Calculated properties

At the CHGNet 0.3.0 (machine-learned potential) level, CuFeOS (P3m1, No. 156) (remark: not the ground state) shows an elastic constant C44 of 3.91 GPa, a polycrystalline Poisson's ratio ν (Hill average) of 0.469, a longitudinal wave velocity of the polycrystalline aggregate of 4.231 km s⁻¹, a vt (polycrystal) of 1.017 km s⁻¹ and a θD^el of 139.6 K.

According to PET-OMat-S (machine-learned potential), BeBiLi (P4/nmm, No. 129) has an elastic constant C44 of 13.55 GPa, a polycrystalline Poisson's ratio ν (Hill average) of 0.306, a longitudinal wave velocity of the polycrystalline aggregate of 2.933 km s⁻¹, a vt (polycrystal) of 1.551 km s⁻¹ and a θD^el of 193.3 K.